| Crystal | Symmetry | System | measured | Method | Result |
|---|---|---|---|---|---|
| CaTeO3 (calcium tellurite) | P21/c | - | - | DFT-r2SCAN | Te–O nearest-neighbor distance 1.85 Å; Ca–O nearest-neighbor distance 2.22 Å |
| RbFeF4 (rubidium tetrafluoroferrate(III)) | P4/mbm | - | RbFeF4 (phase not stated): Néel temperature 133.4 K | r2SCAN+U | antiferromagnetic transition temperature 183 K; molecular-field ordering temperature 357 K; T_CW -371 K; magnon bandwidth 37 meV; maximum magnon propagation speed 15 km s⁻¹; smallest spin wave velocity 3.7 km s⁻¹ |
| Hf2Zr3Co2 | C2/m | - | - | DFT-r2SCAN | unscreened plasma frequency 2.48 eV; v_F,rms 2.16 ×10⁵ m/s; bulk resistivity × electron mean free path 18.5 ×10⁻¹⁶ Ω m²; smallest principal plasma frequency 1.92 eV; max. plasma freq. 3.07 eV; resistivity × MFP along the best axis 12.5 ×10⁻¹⁶ Ω m² |
| SrPb2Br6 | R-3m | - | - | r2SCAN+rVV10 | basal-plane hole effective mass 1.4 m0 |
| SrSbO2Te | Cmcm | antimony-121 Mössbauer spectra | - | DFT-r2SCAN | Sb Mössbauer isomer shift with respect to InSb -3.48 mm/s; quadrupolar coupling constant at the Sb nucleus 12.25 mm/s; zz component of the Sb electric-field-gradient tensor in its principal axis system -27.9 ×10²¹ V/m²; EFG asymmetry parameter η at the Sb site 0.22 |
| La4ZrAs5 | I4 | - | - | r2SCAN+rVV10 | 5d-projected local density of states at the Fermi level per eV per lanthanum atom 0.30; 4f-projected local density of states at the Fermi level per eV per lanthanum atom 0.048; 4d-projected local density of states at the Fermi level per eV per zirconium atom 0.51; 4s-projected local density of states at the Fermi level per eV per arsenic atom 0.002; 4p-projected local density of states at the Fermi level per eV per arsenic atom 0.081 |
| Pd5AuAs | P4/mmm | - | - | DFT-r2SCAN | avg. Im ε_inter for λ from 800 to 2500 nm 48 |
| CsCu2GeF8 | C2/m | - | - | DFT-r2SCAN | site-projected magnetic moment of Cu 0.41 μ_B |